DFT results

Task: estimate the LAK result for a neutral Mg vacancy (site 1 of 2) in Mg [R-3m] (27-atom cell).
Answer: near-Fermi-level density of states (DOS, window half-width ≈ 0.4 eV) 0.401 states/eV per atom

Q: What does rev-vdW-DF2 give for Sn2WCrS8 [Pmm2]?
A: The near-Fermi-level density of states (DOS, window half-width ≈ 0.4 eV) is 0.403 states/eV per atom.

Task: estimate the DFT (r2SCAN) result for neutral V_Ta in Mo3Ta [R-3m, No. 166] (32-atom cell).
Answer: near-Fermi-level density of states (DOS, window half-width ≈ 0.4 eV) 0.610 states/eV per atom

Task: estimate the DFT (r2SCAN) result for neutral V_As in lautite (AsCuS) (24-atom cell).
Answer: near-Fermi-level density of states (DOS, window half-width ≈ 0.4 eV) 0.281 states/eV per atom

Task: estimate the SCAN result for GePt2Si [Pmn21, No. 31].
Answer: near-Fermi-level density of states (DOS, window half-width ≈ 0.4 eV) 0.240 states/eV per atom

Task: estimate the DFT (PBEsol) result for CaCdPb [P-62m].
Answer: near-Fermi-level density of states (DOS, window half-width ≈ 0.4 eV) 0.236 states/eV per atom

Q: What does DFT (LDA) give for GaNi6Si [P4/mmm, No. 123] (remark: doubtful)?
A: The near-Fermi-level density of states (DOS, window half-width ≈ 0.4 eV) is 0.717 states/eV per atom.

Q: What does DFT (PBEsol) give for a neutral Li interstitial in WSiC2 [P3m1] (32-atom cell)?
A: The near-Fermi-level density of states (DOS, window half-width ≈ 0.4 eV) is 0.324 states/eV per atom.

Q: What does DFT (PBEsol) give for neutral Li_i in MnNaP [P4/nmm, No. 129] (24-atom cell)?
A: The near-Fermi-level density of states (DOS, window half-width ≈ 0.4 eV) is 0.577 states/eV per atom, the spin polarisation near the Fermi level is -22.24 %, the cell spin magnetic moment is 10.03 μB and the largest local magnetic moment (spin contribution) is 1.374 μB.

Task: estimate the GFN1-xTB (tight binding) result for neutral V_Ti (next to 6 Se) in SSeTi [P-3m1, No. 164] (24-atom cell) (remark: doubtful: it relaxed to a cell whose proportions differ from the given one's by over 8%).
Answer: near-Fermi-level density of states (DOS, window half-width ≈ 0.4 eV) 0.950 states/eV per atom

Q: What does DFT (PBEsol) give for neutral V_O (3-fold site) in InMnO3 [P63/mmc, No. 194] (30-atom cell) (remark: not the ground state)?
A: The near-Fermi-level density of states (DOS, window half-width ≈ 0.4 eV) is 0.195 states/eV per atom, the spin polarisation near the Fermi level is 0.23 %, the cell spin magnetic moment is 23.14 μB and the largest local magnetic moment (spin contribution) is 3.614 μB.

Q: What does DFT (PBE) give for AsGaIn2P2 [P4mm, No. 99]?
A: The near-Fermi-level density of states (DOS, window half-width ≈ 0.4 eV) is 0.377 states/eV per atom and the energy of mixing ΔE_mix (reference states: In3AsP2 and Ga3AsP2, both in space group P4mm) is 41.16 meV/atom.

Q: What does DFT (PBEsol) give for I_Se in CuRh2Se4 [I41/amd, No. 141] (1 in 16)?
A: The near-Fermi-level density of states (DOS, window half-width ≈ 0.4 eV) is 0.420 states/eV per atom.

Task: estimate the PW91 result for neutral Pt_i in fluorite-type Ga2Pt [Fm-3m, No. 225] (24-atom cell).
Answer: near-Fermi-level density of states (DOS, window half-width ≈ 0.4 eV) 0.394 states/eV per atom

Task: estimate the DFT (PBE) result for Ta_Sc in C15 Ni2Sc (1 in 8).
Answer: near-Fermi-level density of states (DOS, window half-width ≈ 0.4 eV) 0.867 states/eV per atom

Q: What does rev-vdW-DF2 give for Bi_S in Cd3S2Se [P-3m1, No. 164] (25% Bi)?
A: The near-Fermi-level density of states (DOS, window half-width ≈ 0.4 eV) is 0.149 states/eV per atom.

Q: What does PBE+D3(BJ) give for SSe3TaW [P3m1, No. 156] (remark: doubtful)?
A: The near-Fermi-level density of states (DOS, window half-width ≈ 0.4 eV) is 0.378 states/eV per atom.

Task: estimate the RPBE result for Al_Si (site 1 of 2) in 6R-CaSi2 [R-3m, No. 166] (1 in 16).
Answer: near-Fermi-level density of states (DOS, window half-width ≈ 0.4 eV) 0.184 states/eV per atom

Q: What does DFT (LDA) give for Pd substituting for Pt in Pt2Si3 [P63/mmc] (1 in 12)?
A: The near-Fermi-level density of states (DOS, window half-width ≈ 0.4 eV) is 0.297 states/eV per atom.

Task: estimate the DFT (LDA) result for As2BeGe [R3m, No. 160].
Answer: near-Fermi-level density of states (DOS, window half-width ≈ 0.4 eV) 0.076 states/eV per atom

Q: What does DFT (PBE) give for B2 AlRu?
A: The near-Fermi-level density of states (DOS, window half-width ≈ 0.4 eV) is 0.738 states/eV per atom.

Q: What does DFT (LDA) give for Zn substituting for Ga (next to 1 As and 3 Sb) in Ga3PAsSb [P3m1] (1 in 12)?
A: The near-Fermi-level density of states (DOS, window half-width ≈ 0.4 eV) is 0.088 states/eV per atom.

Task: estimate the DFT (r2SCAN) result for Nb3O8Ta [Cmmm, No. 65].
Answer: near-Fermi-level density of states (DOS, window half-width ≈ 0.4 eV) 0.345 states/eV per atom

Task: estimate the DFT (r2SCAN) result for neutral Ge_Si (next to 5 Ge, 4 Mo and 1 W) in Ge2MoSi2W [P4mm, No. 99] (24-atom cell).
Answer: near-Fermi-level density of states (DOS, window half-width ≈ 0.4 eV) 0.150 states/eV per atom

Q: What does DFT (PBEsol) give for a neutral Ni vacancy (site 3 of 3) in Ni3Al5 [P4/mmm] (32-atom cell)?
A: The near-Fermi-level density of states (DOS, window half-width ≈ 0.4 eV) is 0.316 states/eV per atom.

Task: estimate the DFT (PBE) result for neutral Pt_Ca in CaO4Pt3 [Pm-3n, No. 223] (32-atom cell).
Answer: near-Fermi-level density of states (DOS, window half-width ≈ 0.4 eV) 0.367 states/eV per atom

Task: estimate the r2SCAN+rVV10 result for neutral Sn_Ti in full-Heusler Co2SnTi (32-atom cell) (remark: doubtful).
Answer: near-Fermi-level density of states (DOS, window half-width ≈ 0.4 eV) 0.209 states/eV per atom and spin polarisation near the Fermi level 91.39 %

Task: estimate the DFT (r2SCAN) result for AsNb3P3Ta [Pmm2, No. 25].
Answer: near-Fermi-level density of states (DOS, window half-width ≈ 0.4 eV) 0.217 states/eV per atom

Q: What does r2SCAN+rVV10 give for Ga_Ir in Ir2NiRuSi8 [Cmmm, No. 65] (1 in 4)?
A: The near-Fermi-level density of states (DOS, window half-width ≈ 0.4 eV) is 0.257 states/eV per atom.

Q: What does DFT (PBEsol) give for As_Sn (site 2 of 7) in Ge5Sn7 [Cm, No. 8] (14.3% As)?
A: The near-Fermi-level density of states (DOS, window half-width ≈ 0.4 eV) is 0.251 states/eV per atom.

Task: estimate the r2SCAN+rVV10 result for neutral Ta_Te (site 1 of 3) in Mo3S5TaTe3 [Pm, No. 6] (24-atom cell) (remark: doubtful: the average over energy may be far from the value at the Fermi level itself, and can even change the other way).
Answer: near-Fermi-level density of states (DOS, window half-width ≈ 0.4 eV) 0.291 states/eV per atom

Q: What does DFT (PBEsol) give for a neutral Pd-on-In antisite in Pd2InSb [P4/mmm] (32-atom cell)?
A: The near-Fermi-level density of states (DOS, window half-width ≈ 0.4 eV) is 0.411 states/eV per atom.